Calculated properties

Compound; Space group; Case; expt.; Functional; Remark; Result
monoclinic hafnium dioxide; P2₁/c; nickel-for-hafnium substitution (NiHf), charge +1, spin 1/2, about C1 symmetry, nucleus: O with 1 Ni at 1.85 Å and 2 Hf at 2.10 to 2.14 Å, 2.55 Å from the atom with the most spin; -; DFT-HSE06; "a lower, rearranged state exists; the ground state is unsure"; net p-electron spin within the atom's projector augmented-wave sphere 0.033 electrons
dissociative ionization of gas-phase GaF₂Br by electron impact to give GaFBr⁺ + F + 2e⁻; -; -; -; r²SCAN-D4//ωB97X-D3(BJ); not checked against measurements; thermodynamic threshold energy at 0 K 13.60 eV
CaF2(111); -; reaction Ca* + F* + CH3COOH(g) → Ca(CH3COO)* + HF(g) at a top Ca atom (originally bonded to 7 F), 1.52 nm² cell; -; ωB97M-V//r²SCAN+rVV10; not checked against measurements; reaction energy ΔE for taking up the ligand 0.12 eV
the aqueous cleavage of the Ge-O bond of Ge(OGeH3)(OH)2-OGeH3 (a cluster model of GeO2) by HCl; -; 3 further explicit waters, etchant at 1 mol/L, its parts already together, associative path; -; ωB97M-V/SMD//B3LYP-D4; this method missed its lab check; "largest free energy barrier at 25 °C measured from the reactants or any preceding minimum 19.6 kJ/mol; log10(k_Eyring/s⁻¹) per bond at 25 °C with 1 mol/L pre-associated etchant 9.4"
pristine Mo(110); -; "surface Mo atom (bonded to 10 Mo, and to 2 C and O of the adsorbate; 0.3 Å above the adsorbate-free surface's top heavy atom) beside the adsorbed product of the step W(CO)5* → W(CO)4* + CO* (earlier: W(CO)6 dissociates at its bond to CO), coverage 0.89 per nm²"; -; r²SCAN+rVV10; the product may have lower forms; "smallest bond length d(Mo–Mo) 2.65 Å; longest Mo-Mo bond distance 3.30 Å; minimum substrate–adsorbate bond length d(Mo–C) 1.93 Å; longest surface–adsorbate Mo–C bond 2.18 Å; interatomic distance of the Mo-O bond (substrate to adsorbate) 2.38 Å"
bare Cu(111) surface; -; full inhibitor layer of acetone (bound by acetone → C3H5O* + ½ H2), 1.48 nm² cell, 4.7 molecules per nm²; -; r²SCAN+rVV10; "this method missed its lab check on layers' densities and losses; the full layer is unfavourable at 200 °C and 100 Pa"; "mean energy of reaction per molecule -0.20 eV; reaction energy for returning the most weakly bound molecule to the layer -0.14 eV"
tetragonal ZrO₂:Ti (P42/nmc, Ti at 12.5% of cations); -; clamped to the polar phase's (001) plane at 0% biaxial strain, in its own lowest orientation, one quasi-random Zr28Ti4O64 cell; -; DFT-PBEsol; "not checked against measurements; the tetragonal cell is distorted, and is tetragonal only on average"; direction-averaged optical permittivity 5.66
EtOH adsorbed on bare Ta(110); -; coverage 0.81 per nm², intact; -; vdW-DF2; at best metastable, as a reacted form is lower in r2SCAN+rVV10; shortest bond from adsorbate O to surface Ta 2.50 Å
H₂SO₄-assisted Si-O hydrolysis step in aqueous etching of SiO₂ (modeled by the Si(OH)F₂-OSiH₃ cluster); -; 3 further explicit waters, etchant at 1 mol/L, its parts already together, associative path; -; ωB97M-V/C-PCM//B3LYP-D4; "this method missed its lab check; the change with temperature is unreliable"; "log10(k_Eyring/s⁻¹) per bond at 80 °C with 1 mol/L pre-associated etchant 3.6; log10(k_Eyring/s⁻¹) per bond at 160 °C with 1 mol/L pre-associated etchant 3.5"
OH-terminated amorphous Al₂O₃ (7.2 OH nm⁻²); -; reaction O-H* + AlMe3 → O-AlMe2* + CH4 (AlMe3 = trimethylaluminium), 1.11 nm² cell; -; r²SCAN+rVV10; "one patch of a glass that a learned potential made; the slab has a lower form"; "Bader charge of the reacting O atom at the transition state -1.57 e; Bader charge of the reacting H atom at the transition state 0.46 e; Bader charge of the reacting Al atom at the transition state 2.44 e; Bader charge of the reacting C atom at the transition state -0.64 e"
CoF3; R-3c; -; CoF3 (rhombic): formation enthalpy = -811 kJ/mol; optB88-vdW//rev-vdW-DF2; "not checked against measurements; open d shells are described poorly without a U"; formation energy -1.95 eV atom⁻¹
gaseous Ga3(NMe2)3H6 in the saturated vapor over solid Ga3(NMe2)3H6; -; molecular crystal, space group P21/c, 4 formula units per primitive cell; -; rev-vdW-DF2; "this method missed its lab check on differences between like compounds; melting and decomposition are ignored; this method overstates metal-organics' vapor pressures, on average over tenfold; this functional's sublimation energies depend on the pseudopotentials"; mole fraction at T(P_vap = 1 Torr) 1
bare Ru(0001) surface; -; "reaction [C5H7O2]* + Ru(dmbd)(CO)3 → [C5H7O2]Ru(dmbd)(CO)2* + CO (Ru(dmbd)(CO)3 = tricarbonyl(2,3-dimethylbutadiene)ruthenium) at a full inhibitor layer of acetylacetone (enol) (bound by Hacac → C5H7O2* + ½ H2; 2.5 per nm²), less one molecule per cell,, 1.57 nm² cell"; -; r²SCAN+rVV10; "not checked against measurements; other bonds change too"; reaction energy from the separated reactants to the separated products 0.31 eV
Ga in place of one Al atom 4.9 Å below the Al/Sc-terminated Al3Sc(111) surface; -; -; -; rev-vdW-DF2; -; "vertical position of Ga above the clean surface's outermost atoms -4.92 Å; off-center displacement of Ga 0.00 Å; nearest Ga–Sc separation 2.84 Å; nearest Ga–Al separation 2.90 Å; Bader charge of the gallium atom -0.96 e; maximum atomic displacement d_max in the host 0.03 Å"
N on O's site in amorphous InGaZnO4 of low density (5.24 g/cm³); -; at an O site originally bonded to Ga at 1.86 Å, Ga at 1.88 Å, Zn at 2.04 Å, Fermi level at the conduction band minimum, against ½N2 and ½O2; -; DD-PBE0; "a learned potential made the glass; not checked against measurements, and a related check on crystals missed; a single hole may be bound too weakly; one site in one model"; formation energy at charge 0 4.35 eV
thermal ALD of Rh on Rh(111) from RhCp(CO)2, then O2; -; doses: 10 Pa for 2 s then 100 Pa for 10 s, with 5 s purges; -; a mean-field microkinetic model on optB88-vdW//rev-vdW-DF2 (worse than guessing on published processes); "this model missed its lab check; the model has no sink for the precursor's carbon, so any that stays limits growth; self-limited growth, with solid C favoured"; net per-cycle Rh growth at 100 °C 1.3 atoms/nm²